Computed values

## Ta2IrGe2 (space group C2/m)
r2SCAN results
mean distance from the Ir site to its 4 nearest neighbours: 2.449 Å